Calculated properties

B₅N₄P in Imm2, orthorhombic, Si substitutional on N (site 2 of 2), substitution level 1/20
functional: r²SCAN
substitutional energy: 7.8 eV

CdHg2S3 in Cc, Br substituting for S (site 3 of 3), 1 in 18
functional: WC
remark: doubtful: it includes the strain energy of another functional's geometry
substitutional energy: 0.1 eV

Al₅Ni₂Zr in C2/m, monoclinic, Sc substitutional on Zr, substitution level 1/4
functional: GGA-PBEsol
substitutional energy: 0.4 eV

Al₆Ge₅ in R3̄c, rhombohedral, Ag substitutional on Al, substitution level 1/24
functional: r2SCAN+rVV10
remark: doubtful
substitutional energy: 1.1 eV